First-principles data

HfS3 (P21/m), Al_S defect (site 2 of 3), sublattice concentration 1/24 / r2SCAN+D3(BJ) / lattice parameter a 4.970 Å / b lattice parameter 3.591 Å / lattice parameter c 8.867 Å / d_avg (doped site to nearest atom) 2.190 Å / atomic volume change ΔΩ/Ω0 -3.152 %
GaNb3C2 (P63/mmc), Si_Ga defect, sublattice concentration 1/8 / r²SCAN / lattice parameter a 3.120 Å / lattice parameter c 18.90 Å / mean distance between the dopant and its 12 nearest neighbours 2.949 Å / atomic volume change ΔΩ/Ω0 -0.449 %
Sn2Rh (I4/mcm), In_Sn defect, sublattice concentration 1/16 / r²SCAN / lattice parameter a 6.446 Å / lattice parameter c 5.684 Å / mean distance between the dopant and its 15 nearest neighbours 3.229 Å / atomic volume change ΔΩ/Ω0 -0.100 %
Ba2ZnAsSb (P21/m) / HSE / lattice parameter a 7.944 Å / b lattice parameter 4.635 Å / lattice parameter c 10.06 Å / volumetric mass density 5.024 g/cm³ / mean nearest-neighbor separation 2.765 Å / β (conventional cell) 106.7 °
Zn2NiSc3 (C2/m), Pd_Ni defect, sublattice concentration 1/4 / r²SCAN / lattice parameter a 4.658 Å / b lattice parameter 13.85 Å / lattice parameter c 3.285 Å / mean distance between the dopant and its 8 nearest neighbours 2.837 Å / atomic volume change ΔΩ/Ω0 1.181 %
Cr4MoNb (F-43m) / r²SCAN / lattice parameter a 6.828 Å / volumetric mass density 8.280 g/cm³ / mean nearest-neighbor separation 2.551 Å / average bond length from Mo to its 16 closest atoms 2.862 Å
InGa3N2Sb2 (R3m) / r²SCAN / lattice parameter a 3.837 Å / lattice parameter c 38.75 Å
In3GaN3As (Pm) / r2SCAN+rVV10 / lattice parameter a 5.902 Å / b lattice parameter 3.549 Å / lattice parameter c 6.452 Å / volumetric mass density 6.532 g/cm³ / mean nearest-neighbor separation 2.129 Å / average bond length from Ga to its 3 closest atoms 2.019 Å